Computed values

- HfPt3 [Pmmn], (001) surface: r2SCAN electron work function 5.29 eV
- zinc-blende BeTe: G0W0 from r2SCAN calculated QP gap at the G0W0 level 3.23 eV [experiment: band gap = 2.8 eV]
- ZrScN2 [P4/mmm], dilute Sb impurity: r2SCAN Sb solution enthalpy 4.30 eV, enthalpy of dissolution per Sb atom at saturation 4.30 eV, lattice volume change per dissolved antimony atom 7.0 Å³
- InNb6Ta(111) [Pm-3]: r2SCAN electron work function 3.74 eV
- ReVTaS6 [P1]: r2SCAN+rVV10 ρ 6.30 g/cm³, decomposition energy ΔEd (compound minus competing phases) -6 meV atom⁻¹, cohesive energy (E_coh) 5.43 eV per atom, D(EF) 0.38 per eV per atom
- NbSr2O4 [I4/mmm]: r2SCAN+rVV10 net magnetization 0.00 μ_B/atom
- rock-salt ZrN(100): PET-MAD, on structures that it relaxed and DFT didn't (remark: on (100), next to N and Zr) dissociative adsorption barrier of gas-phase H2 (MLIP, on MLIP-relaxed structures) 0.83 eV, energy of the H2 dissociation transition state, optimised and evaluated with a machine-learned interatomic potential 0.83 eV, dissociative adsorption energy of H2 with fragments on neighboring sites, relaxed and evaluated with a machine-learned potential 0.74 eV
- Al16Os7Sc6 [Fm-3m]: r2SCAN+rVV10 compression modulus 154 GPa
- half-Heusler MgNiBi [F-43m]: r2SCAN (remark: another defect is cheaper) lowest formation energy of an AB + BA antisite defect pair 1.85 eV
- Zr5N2 [C2/c], interstitial H: r2SCAN binding energy of an extra hydrogen atom to the host lattice 0.82 eV, effective volume of one added hydrogen atom 0.9 Å³, M_tot(host cell + one H atom) − M_tot(host cell) 0.00 μ_B
- Ni3Na2O5(10-3) [P-1]: r2SCAN+U+rVV10 surface energy σ 0.90 J m-2
- AlIn2N3 [Cmc2_1]: HSE06 calculated lowest direct bandgap 2.10 eV
- gunningite (ZnSO4·H2O), (011) surface: DD-RSH-CAM, as a correction to r2SCAN+rVV10 ionisation energy (DD-RSH-CAM) 10.90 eV, EA (DD-RSH-CAM) 1.37 eV
- 6H-RuBaO3(11-22): r2SCAN electron work function 4.25 eV
- Fe5Co6Al [Immm]: r2SCAN maximum local magnetic moment 3.10 μ_B, magnetisation μ0M 2.10 T, modulus of the electron spin polarization P(EF) 47 %, magnetic energy difference ΔE = E_other − EFM (lowest-energy other order) 194 meV per magnetic atom
- GaZnAgS3 [I-42d]: G0W0 with spin-orbit coupling calculated band-gap energy 2.54 eV
- AlBa3O5(101) [I4/mcm]: r2SCAN surface energy σ 0.58 J m-2
- Ca2Si5N8 [Cc]: r2SCAN+rVV10 enthalpy of formation -1.46 eV per atom
- GaNiY2 [P2_1/m]: r2SCAN compression modulus 70 GPa
- Mg2CaAs2(10-11) [P-3m1]: r2SCAN ionization energy 3.99 eV
- ZnAuSr2 [Amm2]: r2SCAN+rVV10 enthalpy of formation -0.49 eV per atom
- 1:2 ordered perovskite Nb2CaBa3O9: HSE06 calculated band-gap energy 4.29 eV
- Hf3Co2Au3 [P-62m]: r2SCAN enthalpy of formation -0.48 eV per atom
- ReAl31O48 [R3]: r2SCAN ρ 4.32 g/cm³, decomposition energy ΔEd (compound minus competing phases) 45 meV atom⁻¹, cohesive energy (E_coh) 6.40 eV per atom
- In2NiCa [Cmcm]: r2SCAN enthalpy of formation -0.44 eV per atom
- In5As3S3 [Pmm2]: r2SCAN+rVV10 cell volume per atom 28.0 A^3/atom
- InBe15Si16As32 [I-4]: r2SCANh ρ 4.21 g/cm³, decomposition energy ΔEd (compound minus competing phases) 27 meV atom⁻¹
- IrNi2Mo [Pnma]: r2SCAN (remark: 36% if the elements aren't told apart) fraction of the Wulff shape covered by the predominant {hkl} family 20 %
- Mo2TaO8 [Cm]: r2SCAN+U enthalpy of formation -2.30 eV per atom
- Y2PbO2(105) [I4/mmm]: r2SCAN surface energy σ 1.00 J m-2
- SnTi15Bi16O56 [P-1]: r2SCAN calculated band-gap energy 2.91 eV
- SnLiN [P6_3mc]: HSE06+D3 net magnetization 0.00 μ_B/atom